First-principles data

Formula & Space group & System & Theory & Result \\
\hline
Tm2Te5O13 & P-1 & - & r2SCAN+rVV10 & number of electrons in occupied 2p states per O atom 5.0; VBM-referenced center of mass of the occupied O 2p partial DOS -2.74 eV \\
C20H13ClN2O3S & P-1 & - & r2SCAN+rVV10 & minimum C–H interatomic distance 1.08 Å; minimum C–O interatomic distance 1.23 Å; minimum O–N interatomic distance 1.23 Å; minimum C–N interatomic distance 1.37 Å; closest C–C contact distance 1.38 Å; minimum C–Cl interatomic distance 1.74 Å \\
Rb3Ag2NiF9 & P-3m1 & - & r2SCAN+U & d(log moment)/d(log volume) 0.19; hydrostatic bulk modulus 72.0 GPa \\
orthorhombic Zr3TlS & Cmcm, orthorhombic & - & r²SCAN & average volume of zirconium atoms by Bader partitioning 18.0 Å³; average volume of thallium atoms by Bader partitioning 31.1 Å³; average volume of sulfur atoms by Bader partitioning 21.1 Å³ \\
monoclinic TlPdBr3 & C2/c, monoclinic & - & r2SCAN+rVV10 & minimum Pd–Br interatomic distance 2.45 Å; minimum Tl–Br interatomic distance 3.29 Å \\
tetragonal SrScGe & P4/nmm, tetragonal & - & r²SCAN & Sr local moment 0.08 μB; Sc local moment 0.47 μB; Ge local moment -0.05 μB \\
orthorhombic C2H8AgAsF6N2 & Pnma, orthorhombic & - & r2SCAN+rVV10 & mh* along b 2.9 m_0; effective hole mass parallel to a 6.0 m_0; hole eff. mass (c direction) 12 m_0 \\
triclinic NiPt & P-1, triclinic & - & r²SCAN & d(log moment)/d(log volume) 0.79; hydrostatic bulk modulus 219 GPa \\
tetragonal La3MgIn2 & P4/mmm, tetragonal & - & r²SCAN & absorption cross section per unit volume of a small sphere in water from 400 to 700 nm 18 μm²/μm³; absorption cross section per unit volume of a small sphere in water from 700 to 1350 nm 4.5 μm²/μm³ \\
tetragonal TcPt3 & I4/mmm, tetragonal & - & r²SCAN & density of states at the Fermi level 0.57 per eV per atom \\
tetragonal Nb5VIr2 & P-4m2, tetragonal & - & r²SCAN & imaginary dielectric function ε2 (interband only) at 3 eV 20; imaginary dielectric function ε2 (interband only) at 5 eV 14 \\
hexagonal Ti3Ir3Ge2Si & P-62m, hexagonal & 193Ir Mössbauer resonance & r²SCAN & Ir Mössbauer shift δ (w.r.t. Ir metal) 0.08 mm/s \\
rhombohedral CaBi2ScO6 & R3, rhombohedral & - & r²SCAN & elastic stiffness constant C11 190 GPa; elastic stiffness constant C12 116 GPa; elastic stiffness constant C13 76.7 GPa; elastic stiffness constant C33 132 GPa; elastic stiffness constant C44 47.1 GPa; elastic stiffness constant C14 -2.8 GPa \\
orthorhombic KCuZrF7 & Cmcm, orthorhombic & - & r2SCAN shifted to the HSE06 gap & a-axis refractive index at 589 nm 1.49; b-axis refractive index at 589 nm 1.52; refractive index along the c axis at 589 nm 1.51 \\
monoclinic Ba2Cu3F10 & C2/m, monoclinic & - & r2SCAN+U & ΔE_hull 21 meV per atom; crystallographic density Dx 5.40 g cm⁻³ \\
Ir3PtGe4 & Pm & - & r²SCAN & imaginary dielectric function ε2 (interband only) at 3 eV 15; imaginary dielectric function ε2 (interband only) at 5 eV 12 \\
PX-phase PbTiO3 & - & - & GW (G₀W₀@r2SCAN) & calculated VBM–CBM gap 4.08 eV \\
tetragonal Ca2Ir3PdSi4 & P-4m2, tetragonal & - & r²SCAN & density of states at the Fermi energy including spin-orbit interaction 0.54 per eV per atom \\
hexagonal Sc6RhAs2 & P-62m, hexagonal & - & r²SCAN & Sc 3d contribution to N(EF) in states per eV per Sc atom 0.61; Rh 4d contribution to N(EF) in states per eV per Rh atom 0.18; As 4s contribution to N(EF) in states per eV per As atom 0.008; As 4p contribution to N(EF) in states per eV per As atom 0.048 \\
cubic HgCd3Te4 & P-43m, cubic & - & r2SCAN+rVV10 & valence-band separation Ev1 − Ev2 0.00 eV \\
trigonal RbIrTeO6 & P312, trigonal & - & r²SCAN & me* (DOS) 28 m_0; effective density of states in the conduction band at room temperature 3.8e+21 cm⁻³; energy separation to the next conduction band of the same spin 0.00 eV; effective mass of holes 2.1 m_0; mh* (DOS) 4.2 m_0; valence band effective density of states Nv at room temperature 2.2e+20 cm⁻³ \\
orthorhombic Er3Ag3Ga8 & Immm, orthorhombic & - & r²SCAN & ρλ along the worst axis 48.5 ×10⁻¹⁶ Ω m² \\
rhombohedral AgFe(CO3)2 & R-3, rhombohedral & - & r2SCAN+U & elastic stiffness constant C15 -0.9 GPa \\
rhombohedral Na3Pu3SbSe8 & R-3m, rhombohedral & - & r2SCAN+rVV10 & calculated VBM–CBM gap 0.00 eV \\